{"compound": "CuNi", "system": "thin (001)-oriented layer, approx. thickness 12 Å, Mn instead of the outermost Cu", "method": "HSE06", "magnetic moment [μB/atom]": 1.0}
{"compound": "As2Co2Ni3", "system": "thin (010)-oriented layer, film thickness ~11 Å, plane indexed on the ordered lattice, Fe replacing the outermost Co atoms", "method": "r2SCAN", "magnetic moment [μB/atom]": 0.6}
{"compound": "Cl6MgMnRb", "space_group": "C2", "system": "(100) surface plane, 9.8 Å thick film", "method": "r²SCAN+rVV10", "magnetic moment [μB/atom]": 0.4}
{"compound": "Ti2FeIr", "space_group": "Fm-3m", "system": "(110) surface, 4.3 Å film", "method": "LDA", "magnetic moment [μB/atom]": 0.0}
{"compound": "GaNi4Pt4", "space_group": "I4/mmm", "system": "(100) surface plane, 7.8 Å thick film", "method": "LDA", "remark": "doubtful", "magnetic moment [μB/atom]": 0.2}
{"compound": "Cs2AuMnBr6", "space_group": "I4/mmm", "system": "(100) surface, 15.4 Å film", "method": "HSE06", "magnetic moment [μB/atom]": 0.4}
{"compound": "Fe12GaGe3", "space_group": "Imm2", "method": "r2SCAN", "magnetic moment [μB/atom]": 1.8}
{"compound": "CeInPd2", "space_group": "P63/mmc", "system": "(10-10) surface plane, 8.0 Å thick film", "method": "HSE12s", "magnetic moment [μB/atom]": 0.3}
{"compound": "Al5GdNi2", "space_group": "C2/m", "method": "PBEsol", "magnetic moment [μB/atom]": 0.9}
{"compound": "CoNiRh8", "space_group": "P2/m", "method": "HSE06", "magnetic moment [μB/atom]": 0.5}
{"compound": "PdCrO4", "space_group": "Cmmm", "method": "HSE06", "magnetic moment [μB/atom]": 0.3}
{"compound": "Fe2Pd5", "space_group": "C2/c", "system": "(001) surface plane, 3.5 Å thick film", "method": "PBEsol", "magnetic moment [μB/atom]": 1.2}
{"compound": "TaMn2Ge", "space_group": "Fm-3m", "system": "(110) surface, 10.4 Å film", "method": "rMS-RPBEl", "magnetic moment [μB/atom]": 1.3}
{"compound": "B2Fe3", "space_group": "Immm", "method": "MS0", "magnetic moment [μB/atom]": 1.2}
{"compound": "Cl6CsInMn", "space_group": "P312", "method": "PBEsol", "magnetic moment [μB/atom]": 0.6}
{"compound": "Cl6MnRh", "space_group": "C2", "system": "two-dimensional crystal, 1 ML", "method": "PBEsol+SOC", "magnetic moment [μB/atom]": 0.5}
{"compound": "Mg2NdSi2", "space_group": "P4/mmm", "method": "SOGGA", "magnetic moment [μB/atom]": 0.7}
{"compound": "V3CrSe8", "space_group": "R-3m", "method": "r²SCAN+rVV10", "magnetic moment [μB/atom]": 0.5}
{"compound": "TiWCu", "system": "(100) film, about 8 Å thick (on the ordered crystal's own axes), with Ag for the outermost Cu", "method": "PBEsol", "magnetic moment [μB/atom]": 0.1}
{"compound": "VNbO4", "space_group": "Pbcn", "system": "(010) surface, 17.2 Å film", "method": "PBEsol", "magnetic moment [μB/atom]": 0.3}
{"compound": "V3Fe4Ga", "space_group": "Pmmm", "method": "PBEsol", "magnetic moment [μB/atom]": 0.2}
{"compound": "BaO3V", "space_group": "R-3m", "method": "PBEsol", "remark": "doubtful: the k-mesh, or the interpolation on it, may be too coarse", "magnetic moment [μB/atom]": 0.0}
{"compound": "Nb4CrN5", "space_group": "I4/m", "system": "(001) surface, 8.6 Å film", "method": "HSE12s", "magnetic moment [μB/atom]": 0.3}
{"compound": "GaMnRuTa", "space_group": "F-43m", "system": "(110) surface plane, 4.3 Å thick film", "method": "LDA", "magnetic moment [μB/atom]": 0.5}